| crystal | case | theory | remark | saddle-point energy with respect to the gaseous reactant [eV] |
|---|---|---|---|---|
| bond-breaking step HCOOH* → COOH* + H* on chlorine-precovered rhodium (111), 6.0 Cl nm⁻² | 1.01 nm² of surface per periodic cell | RPBE//rev-vdW-DF2 | any barrier to entering the layer is left out | 0.81 |